Simulation summary

PbCd5Se6 in R3 was studied in r2SCAN, where its calculated band gap equals 0.92 eV. SnCu₈Si in P4/m was studied in HSE06, where its calculated band gap equals 0.00 eV.